Computed values

HfSi3O8 (Immm) was studied in DFT (PBEsol), where its ΔEf equals -2.8 eV/atom.
A substitutional tantalum impurity at the zirconium site (Ta_{Zr}) in HfZr2Ti2N5 (C2/m) (16.7% Ta doping) was studied in DFT (PBE), where its density of states within about 0.4 eV of the Fermi energy equals 0.416 states/eV per atom.
Within DFT (PBE), Pb5S4Se (Immm) is found to have a bulk modulus of 52 GPa.
In experiments on Ag (Fm-3m), the mean surface energy is 1.14 J/m² (crystal-vapour). Within revPBE, face-centered cubic elemental silver(001) (film thickness 6.2 Å) is found to have an E_surf of 0.7 J/m².
A sheet of Hf2S3Se (Cm) (1 layer) was studied in PET-OMAD-S+D3(BJ) (machine-learned potential), where its cleaving energy equals 0.7 J/m².
In experiments on BN (cubic, F-43m), the electron affinity is -0.3 eV. Within DFT (r2SCAN), a two-dimensional (2D) nanosheet of r-boron nitride (R3m) (4-layer slab) (remark: doubtful) is found to have an E_vac − E_CBM of 1.4 eV.
Sc2Al(11-20) (P6_3/mmc) (film thickness 4.9 Å) was studied in DFT (PBE), where its average distance from each atom to its closest neighbor equals 2.920 Å, its extent of the slab's atomic coordinates along the surface normal equals 3.066 Å and its shortest interatomic distance d_min equals 2.898 Å.
MgZnSe2 (R3m) was studied in DFT (PBEsol), where its min. optical phonon freq. at Γ (imag. as negative) equals 50.71 cm⁻¹.
Within HSE06@PBE, the (010) surface of AlBN2 (Cm) (5.3 Å film) is found to have an E_vac − E_CBM of 2.7 eV.
NbAl2Ga (I-4m2) was studied in DFT (PBE), where its ρ equals 5.657 g/cc, its average distance from each atom to its closest neighbor equals 2.709 Å, its average distance d_avg from Ga to the 12 nearest atoms equals 2.830 Å and its average distance d_avg from Al to the 12 nearest atoms equals 2.830 Å.
Pb3CdSeTe3 (Amm2) was studied in DFT (PBEsol), where its a equals 4.509 Å, its lattice parameter b equals 12.21 Å, its unit-cell parameter c equals 9.145 Å, its ρ equals 7.885 g/cc, its average distance from each atom to its closest neighbor equals 2.915 Å and its average distance d_avg from Cd to the 4 nearest atoms equals 2.896 Å.
Within DFT (PBE), Si6SnGe5 (P31m) (remark: doubtful: the gap is so narrow that the bands may be inverted) is found to have a CBM effective mass of 0.35 m_e.